Calculated properties

Calculations on the PdTiSi2(100) surface (#31) (film 7.8 angstroms in thickness) with DFT (PBE) yield a WF of 4.52 eV.
With MACE-MPA-0+D3(BJ) (machine-learned potential), we obtain for the (10-10) surface of Mg5ZnO6 (P31m) (5.0 Å film) a surface formation energy of 1.70 J/m2.
With PBE+SOC, we obtain for a (110)-oriented slab of titanium hydride (thickness ≈ 8 Å, Lu substituted for the outermost Ti) a calculated band gap of 0.00 eV.
Calculations on the ordered Sn0.5Si0.5O2(100) surface (#113) (film 6.8 angstroms in thickness) with HSE06@PBE yield an ionization energy of 9.06 eV.
Calculations on SnGe3Si2N8 (#6) with DFT (PBE) yield a volume per atom of 12.6 Å3/atom.
With PW91, we obtain for titanium monosulfide (#187) a ⟨v_F⟩ of 2.275 10⁵ m/s.
Calculations on the FeB-type titanium monosilicide(100) surface (film 6.5 angstroms in thickness) with r2SCAN meta-GGA yield an ionization energy of 2.95 eV.
With DFT (PBEsol), we obtain for the (100) surface of VS2 (P42/mnm) (17.0 Å film) a surface formation energy of 0.55 J/m2.
With PET-OMAD-S (machine-learned potential), we obtain for Al2Ga2As3Sb (#25) a Debye temperature from elastic constants of 312.4 K.
Calculations on the MnLiAs(100) surface (#129) (film 7.6 angstroms in thickness) with DFT (PBEsol) (remark: not the ground state) yield a net magnetization of 0.76 μB per atom.
With r2SCAN meta-GGA, we obtain for a two-dimensional structure of WSeTe (remark: doubtful) an ionization energy of 4.75 eV.
Calculations on the SnGe4SeTe4(11-20) surface (#160) (film 4.2 angstroms in thickness) with DFT (PBEsol) yield an ionization energy of 4.54 eV.
With DFT (PBEsol), we obtain for the ordered Hf0.25Ti0.75N(010) surface (#12) (film 4.6 angstroms in thickness) an avg. NN distance r_NN of 2.051 Å, a film thickness t from the outermost nuclear positions of 3.010 Å and a shortest nearest-neighbor distance of 2.016 Å.
With RPBE, we obtain for the (010) surface of Sc2TiSiO7 (Cm) (4.4 Å film) an ionization energy of 4.95 eV.
With HSE06@PBE, we obtain for the tantalum pentoxide(010) surface (#65) (film 19.7 angstroms in thickness) an ionization energy of 6.87 eV.
Calculations on the rock-salt lead telluride(110) surface (#225) (film 9.2 angstroms in thickness) with vdW-DF2 (remark: doubtful: it includes the strain energy of another functional's geometry) yield a surface formation energy of 0.23 J/m2.
With DFT (PBEsol), we obtain for the (110) surface of vacancy-ordered double perovskite Cs2PtBr6 (Fm-3m) (3.8 Å film) a CBM depth below vacuum of 4.37 eV.
With MACE-MPA-0 (machine-learned potential), we obtain for ScBSO2 (Cc) a Debye temperature from elastic constants of 540.6 K.
With DFT (PBEsol), we obtain for the ordered Mg0.5Zn0.5O(010) surface (#26) (film 22.4 angstroms in thickness) a CBM depth below vacuum of 3.55 eV.
Calculations on a neutral tin-site vacancy in ordered Sn0.25Si0.25Ge0.5 (#156) (relative to the pure elements, supercell of 36 atoms) with PET-OMAD-S (machine-learned potential) yield an E_f of 2.45 eV.
Calculations on the ordered In0.75Ga0.25P(11-20) surface (#160) (film 4.1 angstroms in thickness) with DFT (PBEsol) yield an ionization energy of 5.47 eV.
With DFT (PBE), we obtain for the ordered NiGe0.5Si0.5(010) surface (#11) (film 3.4 angstroms in thickness) a surface formation energy of 1.37 J/m2.
With DFT-LDA, we obtain for the BiSbSTe2(010) surface (#12) (film 8.4 angstroms in thickness) (remark: doubtful: it includes the strain energy of another functional's geometry) a surface formation energy of 0.38 J/m2.
Calculations on Ga4Sc12CN15 (#160) with HSE06 hybrid DFT yield a calculated energy separation between the highest filled and lowest empty states of 0.562 eV and a maximum local spin moment of 0.409 Bohr magnetons.
Calculations on Ga7HgAs8 (Cm) (close pair) with DFT (PBE) (remark: doubtful) yield a pair association energy (negative favors association) of 0.072 eV.
Calculations on a (110) film of InSb (about 9 Å thick, with P for the outermost Sb) with DFT (PBEsol) yield an avg. NN distance r_NN of 2.634 Å, a vertical distance between the top and bottom atoms of 6.775 Å and a substituent–host nearest-neighbor distance in the film of 2.547 Å.
With DFT (PBEsol), we obtain for the (11-20) surface of TaNbN2 (P-6m2) (8.8 Å film) a WF of 4.32 eV.
Calculations on the zinc-blende scandium nitride(110) surface (film 6.8 angstroms in thickness) with r2SCAN meta-GGA yield a surface formation energy of 1.72 J/m2.
Calculations on indium replacing aluminum in cobalt aluminide (#194) (12.5% In doping) with DFT (PBEsol) yield an average DOS within approximately ±0.4 eV of the Fermi level of 0.877 states/eV per atom, a spin polarization around the Fermi energy of -30.78 %, a net spin magnetization integrated over the cell of 4.878 Bohr magnetons and a maximum local spin moment of 0.652 Bohr magnetons.
Calculations on the zinc tungstate(001) surface (#13) (film 10.0 angstroms in thickness) with DFT (PBEsol) yield an ionization energy of 7.79 eV.
Calculations on the orthorhombic perovskite calcium ruthenium trioxide(100) surface (film 8.3 angstroms in thickness) with DFT (PBEsol) (remark: doubtful) yield an average DOS within approximately ±0.2 eV of the Fermi level of 0.570 states/eV per atom.
Calculations on TaHfSe4 (#10) with DFT-LDA yield a formation energy per atom of -1.06 eV atom⁻¹.